First-principles data

With r2SCAN, we obtain for La2YNi2 (space group Cmmm) a lowest optical-branch frequency at the BZ center (negative for an imaginary mode) of 64.17 cm-1, a λ of 0.481 and an electronic mean free path at T = 300 K of 3.651 nm. With PET-OMAD-S (machine-learned potential), we obtain for Zn2In3AlO8 (space group R-3m) a V/N of 11.9 Å^3/atom. Calculations on Ca2MgNSb (space group P4/mmm) with LDA yield an elastic stiffness constant C44 of 71.10 GPa, a Poisson's ratio (Voigt–Reuss–Hill average) of 0.177, a polycrystalline longitudinal sound velocity of 6.205 km s⁻¹, a S-wave velocity of the polycrystalline material of 3.888 km s⁻¹ and a Debye temperature from elastic constants of 472.3 K. Calculations on K2Al2SeS3 (space group P1) with HSE06 (remark: doubtful: it includes the strain energy of another functional's geometry) yield a formation energy referenced to the C2 phases of KAlS2 and KAlSe2 of -2.039 meV atom⁻¹.